First-principles data

Crystal  Case  Method  Remark  Result
Si0.5Ge0.5(100)-(2×1):Cl surface with one Cl bonded to each dimer atom  recoil ejection of Cl from the surface, kick along the outward normal to the Cl atom, which has 1 Cl-Ge bond to the surface and is outermost, 1.22 nm² cell at 0 K, one trajectory after a recoil of 4.012 eV  r2SCAN molecular dynamics  -  potential energy change at 13.2 fs 0.99 eV; potential energy change at 25.19 fs 1.87 eV; potential energy change at 43.29 fs 2.66 eV; potential energy change at 66.33 fs 3.14 eV; potential energy change at 94.15 fs 3.40 eV
(0001) graphite surface  one impact of a neutral 30 eV Ar atom, incident along the normal, aimed at a point 0.1 Å from the middle of the widest gap between the top atoms, on a line that passes 1.32 Å from C at the top and 1.36 Å from C at the top, slab at 0 K, depths below the host's highest atom, negative above it  r2SCAN molecular dynamics  one trajectory, not a mean  potential energy change at 64.2 fs 12.59 eV; potential energy change at 82.4 fs 11.50 eV; potential energy change at 98 fs 17.12 eV; potential energy change at 138.9 fs 8.79 eV; potential energy change at 180.5 fs 12.21 eV
bare monoclinic HfO2(-111)  one impact of a neutral 15 eV Ar atom, incident along the normal, on a line that passes 0.80 Å from O 1.2 Å below the top and 1.59 Å from Hf 1.2 Å below the top, slab at 0 K, depths below the host's highest atom, negative above it  r2SCAN molecular dynamics  the total energy wasn't well conserved; one trajectory, not a mean  potential energy change at 53.2 fs 7.84 eV; potential energy change at 75.5 fs 9.26 eV; potential energy change at 114.5 fs 7.63 eV; potential energy change at 132.5 fs 7.41 eV; potential energy change at 150.5 fs 4.98 eV; potential energy change at 186 fs 5.77 eV
initially bare TiN(100), then modified (N replaced by 2 O: 1.4 per nm²)  recoil ejection of O from the surface, kick along the outward normal to the O atom, which has 1 O-Ti bond to the surface and is outermost, 0.71 nm² cell at 0 K, one trajectory after a recoil of 8.362 eV  r2SCAN molecular dynamics  -  potential energy change at 5.7 fs 2.59 eV; potential energy change at 13.02 fs 4.81 eV; potential energy change at 20.68 fs 5.84 eV; potential energy change at 32.07 fs 6.70 eV; potential energy change at 46.01 fs 7.16 eV; potential energy change at 59.14 fs 7.29 eV
clean Mo(110)  one impact of a neutral 15 eV Ar atom, incident along the normal, aimed at a point 0.1 Å from the highest Mo atom, on a line that passes 0.10 Å from Mo at the top and 1.47 Å from Mo 2.1 Å below the top, slab at 0 K, depths below the host's highest atom, negative above it  r2SCAN molecular dynamics  one trajectory, not a mean  potential energy change at 69.6 fs 5.74 eV; potential energy change at 83.6 fs 5.78 eV; potential energy change at 124.3 fs 7.67 eV; potential energy change at 292.3 fs 4.89 eV
clean W(100)  one impact of a neutral 8 eV He atom, incident along the normal, on a line that passes 1.18 Å from W at the top and 1.79 Å from W at the top, slab at 0 K, depths below the host's highest atom, negative above it  r2SCAN molecular dynamics  one trajectory, not a mean  potential energy change at 0.7 fs 0.05 eV; potential energy change at 4 fs 0.18 eV; potential energy change at 7.4 fs 0.50 eV; potential energy change at 10.8 fs 1.45 eV; potential energy change at 14.9 fs 4.87 eV; potential energy change at 20.1 fs 4.73 eV
initially bare Cu(100), then modified (added Cl: 3.9 per nm²)  recoil ejection of Cl from the surface, kick along the outward normal to the Cl atom, which has 4 Cl-Cu bonds to the surface and is outermost, 1.01 nm² cell at 0 K, one trajectory after a recoil of 3.758 eV  r2SCAN molecular dynamics  the fragment may still share charge with the slab where its flight was stopped  potential energy change at 13.26 fs 0.57 eV; potential energy change at 24.61 fs 1.26 eV; potential energy change at 40.57 fs 2.01 eV; potential energy change at 60.02 fs 2.54 eV; potential energy change at 79.22 fs 2.81 eV
bare Pt(111)  one impact of a neutral 14.3 eV Xe atom, incident at 45° from the normal, on a line that passes 1.63 Å from Pt at the top and 1.95 Å from Pt at the top, slab at 0 K, depths below the host's highest atom, negative above it  r2SCAN molecular dynamics  one trajectory, not a mean  potential energy change at 296.7 fs 3.13 eV
α-quartz SiO2(0001) with 9.7 geminal silanols per nm², then modified (OH replaced by Cl: 0.7 per nm²)  recoil ejection of Cl from the surface, kick along the outward normal to the Cl atom, which has 1 Cl-Si bond to the surface and is outermost, 1.44 nm² cell at 0 K, one trajectory after a recoil of 6.31 eV  r2SCAN molecular dynamics  -  potential energy change at 8.8 fs 0.87 eV; potential energy change at 19.3 fs 2.22 eV; potential energy change at 31.3 fs 3.35 eV; potential energy change at 46.3 fs 4.16 eV; potential energy change at 64.3 fs 4.72 eV; potential energy change at 85.3 fs 5.10 eV
Cl-covered Si(111) with one Cl adsorbed on each first-layer Si atom  recoil ejection of Cl from the surface, kick along the outward normal to the Cl atom, which has 1 Cl-Si bond to the surface and is outermost, 1.15 nm² cell at 0 K, one trajectory after a recoil of 4.977 eV  r2SCAN molecular dynamics  -  potential energy change at 10.26 fs 1.01 eV; potential energy change at 23.04 fs 2.24 eV; potential energy change at 39.39 fs 3.27 eV; potential energy change at 57.44 fs 3.96 eV; potential energy change at 85.27 fs 4.29 eV
monolayer of WSe2  recoil ejection of Se from the surface, kick 25° from the outward normal at a random open azimuth to the Se atom, which has 3 Se-W bonds to the surface and is outermost, 1.51 nm² cell at 0 K, one trajectory after a recoil of 6.472 eV  r2SCAN molecular dynamics  -  potential energy change at 244.56 fs 5.58 eV
rearranged NH2/NH-functionalized a-Si3N4 surface  one impact of a neutral 15 eV Ar atom, incident along the normal, aimed at a point 0.1 Å from the highest Si atom, on a line that passes 0.60 Å from H 0.7 Å above the top and 0.66 Å from N at the top, slab at 0 K, depths below the host's highest atom, negative above it  r2SCAN molecular dynamics  the total energy wasn't well conserved; one trajectory, not a mean; a learned potential made the glass  potential energy change at 1.3 fs -0.01 eV; potential energy change at 8.8 fs 0.07 eV; potential energy change at 16.3 fs 0.84 eV; potential energy change at 24.8 fs 3.69 eV; potential energy change at 29 fs 5.08 eV; potential energy change at 36.1 fs 3.65 eV
monolayer of MoS2, then modified (S replaced by O: 2.9 per nm²)  recoil ejection of MoO from the surface, kick along the outward normal to the group MoO as a whole with ligands that it shared with its neighbours, which has 4 Mo-S, 1 Mo-O and 2 O-Mo bonds to the surface and whose Mo lies 1.66 Å below the highest atom, 1.40 nm² cell at 0 K, one trajectory after a recoil of 19.29 eV  r2SCAN molecular dynamics  -  potential energy change at 9.31 fs 3.39 eV; potential energy change at 20.25 fs 6.93 eV; potential energy change at 32.72 fs 8.05 eV; potential energy change at 46.12 fs 9.11 eV; potential energy change at 60.26 fs 10.05 eV; potential energy change at 75.11 fs 11.29 eV
bare AlN(10-10)  recoil ejection of N from the surface, kick 50° from the outward normal at a random open azimuth to the N atom, which has 3 N-Al bonds to the surface and is outermost, 0.93 nm² cell at 0 K, one trajectory after a recoil of 10.58 eV  r2SCAN molecular dynamics  -  potential energy change at 7.17 fs 3.42 eV; potential energy change at 14.41 fs 6.35 eV; potential energy change at 24.37 fs 7.84 eV; potential energy change at 34.81 fs 8.48 eV; potential energy change at 49.42 fs 9.08 eV; potential energy change at 66.58 fs 9.21 eV
bare zinc-blende ZnS(110)  recoil ejection of S from the surface, kick along the outward normal to the S atom, which has 3 S-Zn bonds to the surface and lies 0.01 Å below the highest atom, 1.22 nm² cell at 0 K, one trajectory after a recoil of 7.819 eV  r2SCAN molecular dynamics  -  potential energy change at 7.97 fs 0.79 eV; potential energy change at 16.72 fs 2.48 eV; potential energy change at 25.25 fs 3.96 eV; potential energy change at 38.03 fs 5.23 eV; potential energy change at 54.18 fs 5.81 eV; potential energy change at 77.17 fs 6.27 eV
bare α-Al2O3(0001)  recoil ejection of O from the surface, kick 25° from the outward normal at a random open azimuth to the O atom, which has 3 O-Al bonds to the surface and lies 0.14 Å below the highest atom, 1.37 nm² cell at 0 K, one trajectory after a recoil of 14.09 eV  r2SCAN molecular dynamics  -  potential energy change at 4.92 fs 1.52 eV; potential energy change at 9.47 fs 3.55 eV; potential energy change at 14.58 fs 5.70 eV; potential energy change at 20.47 fs 7.08 eV; potential energy change at 28.18 fs 7.81 eV; potential energy change at 35.47 fs 8.27 eV